Computed values

Q: What does HSE06+D3 give for tetragonal BiOCl?
A: The net moment is 0.00 μB/atom.

Task: estimate the r2SCAN+D4 result for Hg2NBr (P63/mmc).
Answer: density 7.62 g/cm³ and energy above competing phases 387 meV/atom

Q: What does PBE give for Sc₂Fe₃Co (#166)?
A: The largest atomic moment is 2.05 μB, the magnetisation is 0.83 T, the size of the spin polarisation at Fermi level is 5 % and the lead of parallel spins over the best other order is 96 meV per magnetic atom.

Task: estimate the r2SCAN+rVV10 result for LuBiO₃ (#37).
Answer: density 8.47 g/cm³ and cohesive energy 5.63 eV/atom